First-principles data

- Ga3AlP4 (P-43m), interstitial Ru, an ordered alloy: G₀W₀@r2SCAN + r2SCAN relaxation energies (remark: a lower state may be missing; less sure for a partly filled d or f shell; not converged with the cell's size; not checked against measurements) (2+/+) CTL above the VBM 0.75 eV
- zinc atom replacing selenium in a free-standing 2H-WSe2 monolayer: rev-vdW-DF2 (remark: such values missed their lab check) (+/0) CTL above the VBM 0.13 eV, (+/0) CTL below the CBM 1.47 eV, defect level ε(+1/0) with respect to the vacuum level -5.19 eV, (0/-) CTL above the VBM 1.16 eV, (0/-) CTL below the CBM 0.44 eV, defect level ε(0/-1) with respect to the vacuum level -4.15 eV
- zinc-blende BP, B-site Sc: r2SCAN with HSE06 band edges (remark: less sure for a partly filled d or f shell) (+/0) CTL above the VBM 0.60 eV, (+/0) CTL below the CBM 1.36 eV
- rhombohedral LaAlO3, complex of O-site N and an O vacancy defect, in its lowest form at each charge: r2SCAN (remark: not checked against measurements) (0/-) CTL above the VBM 3.36 eV
- 1T-HfS2 (P-3m1, trigonal), interstitial K atom: HSE06 + a hydrogenic model with r2SCAN's band mass (remark: a lower state may be missing; this method missed its lab check) (+/0) CTL above the VBM 1.84 eV, (+/0) CTL below the CBM 0.02 eV
- Si2CN4 (Aea2, orthorhombic), C-site Ta: r2SCAN with HSE06 band edges (remark: spin-orbit coupling matters here, and is left out; less sure for a partly filled d or f shell; an unsure finite-size correction; the carriers may be the host's own; a charge may not be stable; the host's gap may be too narrow; this method missed its lab check) (2-/3-) CTL above the VBM 4.44 eV, (2-/3-) CTL below the CBM 1.33 eV
- Ge4SeS3 (P-1, triclinic), Ge-site W, an ordered alloy, on the 2i site with 3 S neighbours at a mean 2.44 Å: DD-RSH-CAM (remark: spin-orbit coupling matters here, and is left out; less sure for a partly filled d or f shell) (+/0) CTL above the VBM 0.80 eV, (+/0) CTL below the CBM 0.77 eV
- alpha-quartz GeO2, interstitial Ag atom: r2SCAN with HSE06 band edges + a hydrogenic model with r2SCAN's band mass (remark: a lower state may be missing; less sure for a partly filled d or f shell; the host's gap may be too narrow) (+/0) CTL above the VBM 5.33 eV, (+/0) CTL below the CBM 0.16 eV
- 2H-MoS2 (P63/mmc, hexagonal), interstitial Ti atom: HSE06 (remark: a lower state may be missing; a less sure level; less sure for a partly filled d or f shell; a charge may not be stable; this method missed its lab check) (3+/2+) CTL above the VBM 0.04 eV
- C (Fd-3m), Mg on C's site next to Si on C's site, in its lowest form at each charge: HSE06 (+/0) CTL above the VBM 0.13 eV, pressure coefficient of the (+1/0) transition level relative to the valence band maximum -4 meV/GPa, d(EC − ET)/dp, +1/0 level 9 meV/GPa
- NH2 at an tellurium site in freestanding monolayer 2H-MoTe2: dielectric-dependent range-separated hybrid r2SCAN (remark: the same atoms are lower as another defect; such values missed their lab check) (0/-) CTL above the VBM 1.59 eV, (0/-) CTL below the CBM 0.31 eV, defect level ε(0/-1) with respect to the vacuum level -3.81 eV
- α-Al2O3, complex of Al-site C and Al-site Si, in its lowest form at each charge: HSE06 (remark: not checked against measurements) (2+/+) CTL above the VBM 4.37 eV, pressure coefficient of the (+2/+1) transition level relative to the valence band maximum -18 meV/GPa, d(EC − ET)/dp, +2/+1 level 69 meV/GPa
- anatase TiO2 (I41/amd), Cu on Ti's site, net spin 5 μB at charge +2 and 4 μB at charge +1: HSE06 (remark: the same atoms are lower as another defect; the host itself traps this carrier about as well) (2+/+) CTL above the VBM 0.71 eV, (2+/+) CTL below the CBM 2.97 eV
- γ-InSe (R3m), interstitial Fe: r2SCAN+rVV10 with HSE06 band edges (remark: a lower state may be missing; less sure for a partly filled d or f shell) (2+/+) CTL above the VBM 0.40 eV, (2+/+) CTL below the CBM 0.76 eV, (+/0) CTL above the VBM 0.96 eV, (+/0) CTL below the CBM 0.19 eV
- Pb2ZrTiO6 (R3m), interstitial Co: r2SCAN with HSE06 band edges (remark: a lower state may be missing; less sure for a partly filled d or f shell; the host's gap is unsure) (+/0) CTL above the VBM 3.07 eV, (+/0) CTL below the CBM 0.81 eV
- ZnInGaO4 (R3m, rhombohedral), Ga-site Rh: HSE06 (remark: less sure for a partly filled d or f shell; a charge may not be stable; the host's gap may be too narrow) (2+/+) CTL above the VBM 0.17 eV